Simulation summary

C14H4S12 [P-1] by HSE06 => calculated band-gap energy 1.98 eV
intermetallic Mg5Au [Cmcm] by r2SCAN (remark: metallic, and in good metals electrons carry most of the heat) => ratio of bulk to shear moduli (K/G) 2.13, longitudinal speed of sound 4.23 km/s, transverse sound velocity 2.27 km/s, average sound speed v_avg 2.54 km/s, Debye characteristic temperature 273 K, minimum phonon thermal conductivity 0.64 W m-1 K-1
Y2RuIrGa4 [Amm2] by r2SCAN => average interband ε₂ between 800 and 2500 nm 34
CsGdCdO3 [Cmcm] by r2SCAN => calculated band-gap energy 2.56 eV
CsCdTiCl6 (cesium cadmium titanium chloride) [C2] by HSE06 => highest Ti on-site moment magnitude within atom-centered spheres 0.83 Bohr magnetons
Mn5OF11 [P1] by HSE06 => highest Mn on-site moment magnitude within atom-centered spheres 4.11 Bohr magnetons, highest F on-site moment magnitude within atom-centered spheres 0.11 Bohr magnetons
C12H9N3O2S [P-1] by r²SCAN+rVV10 shifted to the HSE06 gap => refractive index in the long-wavelength limit 1.88, clamped-ion dielectric permittivity ε(∞) 3.53, refractive index at 589 nm 1.95, long-wavelength birefringence 0.339, Δn at 589 nm 0.399, Abbe no. 14
Ba4Sb2SiS11 [Cmc21] by r²SCAN+rVV10 => energy spacing of the two uppermost valence bands 0.10 eV
NaSn(C2O4)F·H2O [P-1] by r²SCAN+rVV10 => density-of-states mass of conduction electrons 6.4 m0, effective conduction band density of states (300 K) 4.1e+20 per cm³, energy distance from the lowest conduction band to the next 0.20 eV, m_h 2.3 m0, density-of-states mass m_d* for holes 2.8 m0, 300 K effective density of valence-band states N_V 1.2e+20 per cm³
ferrous orthotitanate [C2/c] by r²SCAN+U => effective mass of electrons at an angle of 5° to the normal of the (100) plane 1.0 m0, conduction-band effective mass at 5° from the c axis 1.4 m0, m_e*[010] 4.8 m0
C24H32N10NiO10 [P-1] by r²SCAN+rVV10 => minimum Ni–N interatomic distance 2.08 Å
intermetallic Sr6Rh2Sn [Immm] by r2SCAN => DOS(E_F) 0.32 per eV per atom
C5H8NO8PSr2 [P-1] by HSE06 => calculated band-gap energy 5.86 eV
LaTaSe3 [C2/m] by r2SCAN => average net Bader charge per La atom 1.74 e, average net Bader charge per Ta atom 1.46 e, average net Bader charge per Se atom -1.07 e
Ba6PdPt2Au [R3] by r2SCAN => number of 5d electrons per gold atom in filled states 9.9, barycentre of the filled part of the Au 5d band referenced to the Fermi energy -4.66 eV
C14H8MnN8 [C2/c] by r²SCAN+rVV10 => average Bader volume of Mn 10.1 Å³, average Bader volume of C 9.8 Å³, average Bader volume of N 18.3 Å³, average Bader volume of H 6.5 Å³